Calculated properties

r2SCAN meta-GGA run on Cu2NiSiSe4 (space group Fmm2) finished: Cu 3d PDOS per atom integrated over occupied states = 9.7, barycentre of the filled part of the Cu 3d band referenced to the Fermi energy = -2.23 eV, Ni 3d PDOS per atom integrated over occupied states = 8.6, barycentre of the filled part of the Ni 3d band referenced to the Fermi energy = -2.75 eV, Si 3p PDOS per atom integrated over occupied states = 2.3, Se 4p PDOS per atom integrated over occupied states = 4.7